Crystal; Case; Method; Remark; Result
SiO₂ (amorphous, low density); reaction Si-O + NH3 → Si-NH2 + H-O of one molecule with one Si-O bond, site selected as typical, Si–O distance 1.61 Å, first shell of 4 O for the attacked Si and 2 Si for the leaving O, Si–O–Si = 146°; rev-vdW-DF2 on r2SCAN+rVV10 geometries; "barely checked against measurements; the glass is a bond-switching model; probably about 0.2 eV too low, to judge by coupled cluster on molecules"; energy of the activated complex relative to the free gas and the bare glass 1.58 eV
As₂Se₃ in the amorphous state; reaction Se-Se + H2 → Se-H + H-Se of one molecule with one Se-Se bond, representative 2.36 Å Se–Se bond, attacked Se with 1 Se + 1 As neighbours, leaving Se with 1 Se + 1 As at 108° to the bond; r2SCAN on r2SCAN+rVV10 geometries; "barely checked against measurements; a learned potential made the glass; other bonds change too; probably about 0.2 eV too low, to judge by coupled cluster on molecules"; "energy of the activated complex relative to the free gas and the bare glass 1.59 eV; energy barrier relative to the most stable pre-reaction complex at the bond 0.96 eV"